First-principles data

FeO2 [P42/mnm]
functional: r2SCAN meta-GGA
computed E_g: 0.95 eV

MgBi₂O₆ [P4₂/mnm, no. 136]
functional: HSE06 hybrid DFT
computed E_g: 1.04 eV
measured: band gap 1.8 eV (approximate, n-type conducting)

Y8Si [P-62m]
functional: r2SCAN meta-GGA
computed E_g: 0.00 eV

VSc₂CoN₄ [P1̄, no. 2]
functional: r²SCAN+rVV10
computed E_g: 0.00 eV

RuBa₂O₆ [Imm2, no. 44]
functional: r2SCAN meta-GGA
computed E_g: 0.00 eV

Cu₂TaSrAs₃ [C2, no. 5]
functional: r2SCAN meta-GGA
computed E_g: 0.35 eV

Li3O2 [P63/mmc]
functional: r2SCAN meta-GGA
computed E_g: 0.00 eV

La2V5Sb3 [Cmcm]
functional: r²SCAN+rVV10
computed E_g: 0.00 eV

K3Mn5Al2TiO16 [P-1]
functional: r²SCAN+rVV10
computed E_g: 0.34 eV

Sc₂MgNa₂Te₅ [C2/m, no. 12]
functional: HSE06 hybrid DFT
computed E_g: 1.46 eV

sinhalite (AlMgBO₄)
functional: DD-r²SCANH
computed E_g: 10.55 eV

Al₃Be₇Co₆ [P4/mmm, no. 123]
functional: r2SCAN meta-GGA
computed E_g: 0.00 eV

Ca₂CN₂Cl₂ [C2/m, no. 12]
functional: HSE06 hybrid DFT
computed E_g: 6.00 eV

Zn₃Sb₂P₄ [P2, no. 3]
functional: r²SCAN+rVV10
computed E_g: 0.60 eV

NaKSiF₆ [P321, no. 150]
functional: r2SCAN meta-GGA
computed E_g: 7.87 eV

VGaO₂ [R3̄m, no. 166]
functional: r2SCAN meta-GGA
computed E_g: 0.00 eV

O3-type CrNaS₂ [R3̄m, no. 166]
functional: HSE06 hybrid DFT
computed E_g: 2.35 eV

Be₂MgH₆ [P2₁, no. 4]
functional: r²SCANh
computed E_g: 5.89 eV

InY₄N₅ [R3m, no. 160]
functional: HSE06 hybrid DFT
computed E_g: 2.20 eV

Mn₂NdLaAs₂Te₂ [P3m1, no. 156]
functional: r²SCAN+rVV10
remark: 4f levels left out
computed E_g: 0.37 eV

Al₃P₃N₈ [P1̄, no. 2], no spin
functional: HSE06 hybrid DFT
computed E_g: 5.33 eV

NiCu₃Si₄O₁₂ [P2/m, no. 10]
functional: r²SCAN+U
computed E_g: 1.77 eV

BeSr₂Ba₂O₅ [C2/m, no. 12]
functional: r2SCAN meta-GGA
computed E_g: 3.33 eV

SiC₂N₄ [Pn3̄m, no. 224]
functional: DD-RSH-CAM
computed E_g: 7.90 eV

Ga₄Ru₆Mn₂Mo₃Sc [R3̄m, no. 166]
functional: r2SCAN meta-GGA
computed E_g: 0.00 eV

Hg₃B₂H₈Te₂ [I2₁3, no. 199]
functional: r²SCAN+rVV10
computed E_g: 2.76 eV

TiPtBiO₆ [P2₁2₁2, no. 18]
functional: r²SCAN+rVV10
computed E_g: 0.30 eV

MoYN₃ [Cc, no. 9]
functional: r²SCANh
computed E_g: 2.91 eV

TiLi₃CsS₄ [R3m, no. 160]
functional: HSEsol
computed E_g: 4.00 eV

Ti₃InN₃ [P4/mmm, no. 123]
functional: r2SCAN meta-GGA
computed E_g: 0.00 eV

VAs₂ [C2/m, no. 12]
functional: r²SCAN+rVV10
computed E_g: 0.00 eV

ordered Cs₀.₇₅Li₀.₂₅Ge [Pnma, no. 62]
functional: HSE06 hybrid DFT
computed E_g: 1.62 eV